DFT results

## Ag1 Ga5 In1 in P4/mmm, No. 123, +2.4% equibiaxial strain in (110)
r2SCAN+SOC results
density of states within about 0.2 eV of the Fermi energy: 0.345 states/eV per atom
average in-plane stress (tensile positive): 0.473 GPa

## Al1 Nb2 Ta1 V2 in C2/m, No. 12, +1.5% shear deformation between [001] and [010]
PBEsol results
density of states within about 0.2 eV of the Fermi energy: 0.939 states/eV per atom
energy relative to the unstrained structure: 0.804 meV/atom
shear stress: 1.092 GPa

## Ba1 Cd1 Ga2 Zn1 in I-4m2, No. 119
PBEsol+D3 results
density of states within about 0.2 eV of the Fermi energy: 0.412 states/eV per atom

## Y2Co5As2 in P4/mmm, on the lattice of Y2Co5P2
HSEsol results
density of states within about 0.2 eV of the Fermi energy: 0.189 states/eV per atom
spin polarization ratio near the Fermi energy: -20.45 %
largest on-site spin moment: 1.781 μB